Simulation summary

Task: estimate the r2SCAN meta-GGA result for tetragonal La4Co2Rh (I-42d, #122).
Answer: states at the Fermi level per eV per atom of its element (La 5d) 0.72, states at the Fermi level per eV per atom of its element (La 4f) 0.075, states at the Fermi level per eV per atom of its element (Co 3d) 0.60 and states at the Fermi level per eV per atom of its element (Rh 4d) 0.24

Task: estimate the r2SCAN meta-GGA result for Y4Ga5Ge2 (P2/m).
Answer: states at the Fermi level per eV per atom of its element (Y 4d) 0.68, states at the Fermi level per eV per atom of its element (Ga 4s) 0.051, states at the Fermi level per eV per atom of its element (Ga 4p) 0.29, states at the Fermi level per eV per atom of its element (Ge 4s) 0.015 and states at the Fermi level per eV per atom of its element (Ge 4p) 0.17

Q: What does r2SCAN meta-GGA give for hexagonal Ti3Ni12Ga (P-6m2, #187)?
A: The states at the Fermi level per eV per atom of its element (Ti 3d) is 0.080, the states at the Fermi level per eV per atom of its element (Ni 3d) is 0.63, the states at the Fermi level per eV per atom of its element (Ga 4s) is 0.010 and the states at the Fermi level per eV per atom of its element (Ga 4p) is 0.052.

Q: What does r2SCAN meta-GGA give for orthorhombic Ba2Pd3Sn5 (Ibam, #72)?
A: The states at the Fermi level per eV per atom of its element (Ba 5d) is 0.40, the states at the Fermi level per eV per atom of its element (Pd 4d) is 0.20, the states at the Fermi level per eV per atom of its element (Sn 5s) is 0.051 and the states at the Fermi level per eV per atom of its element (Sn 5p) is 0.37.

Q: What does r2SCAN meta-GGA give for rhombohedral LaSc2Mg9 (R-3m, #166)?
A: The states at the Fermi level per eV per atom of its element (La 5d) is 1.37, the states at the Fermi level per eV per atom of its element (La 4f) is 0.12 and the states at the Fermi level per eV per atom of its element (Sc 3d) is 2.27.

Task: estimate the r2SCAN meta-GGA result for RaNb5O8 (P4/m).
Answer: states at the Fermi level per eV per atom of its element (Ra 6d) 0.018, states at the Fermi level per eV per atom of its element (Nb 4d) 0.31 and states at the Fermi level per eV per atom of its element (O 2p) 0.035

Task: estimate the r2SCAN+rVV10 result for tetragonal BiSn4Se5 (I4, #79).
Answer: states at the Fermi level per eV per atom of its element (Bi 6s) 0.010, states at the Fermi level per eV per atom of its element (Bi 6p) 0.77, states at the Fermi level per eV per atom of its element (Sn 5s) 0.021, states at the Fermi level per eV per atom of its element (Sn 5p) 0.33 and states at the Fermi level per eV per atom of its element (Se 4p) 0.071

Task: estimate the r2SCAN+rVV10 result for trigonal Sn3Se2S (P-3m1, #164).
Answer: states at the Fermi level per eV per atom of its element (Sn 5s) 0.003, states at the Fermi level per eV per atom of its element (Sn 5p) 0.012, states at the Fermi level per eV per atom of its element (Se 4p) 0.005 and states at the Fermi level per eV per atom of its element (S 3p) 0.004